Within r²SCAN+rVV10//rev-vdW-DF2, Ir(211): cyclo[CH$_2$CH$_2$CH$_2$CH$_2$CH$_2$]* → cyclo[CH$_2$CH$_2$CH$_2$CH$_2$CH]* + H* (remark: the same calculation in rev-vdW-DF2 missed its lab check) is found to have an activation barrier from the adsorbed reactant of 0.18 eV and an energy of the transition state relative to the gas-phase reactant of -0.75 eV. Within transition-state theory on optB88-vdW//r²SCAN+rVV10, dicarbonyl(cyclopentadienyl)(ethyl)ruthenium adsorbed on a full inhibitor layer of acetic acid (bound by AcOH + OH* → C2H3O2* + H2O; 0.7 per nm²) on methylated amorphous SiO2 (a model of SiOCH), with 2.8 Si-CH3 and 1.4 OH per nm² (1.45 nm² cell, gas at 10 Pa) (remark: not checked against measurements; one patch of a glass that a learned potential made; the slab may have a lower form; with estimated vibrations) is found to have a log10 of the equilibrium fractional coverage by the intact molecule, ignoring reactions (250 °C) of -7.7.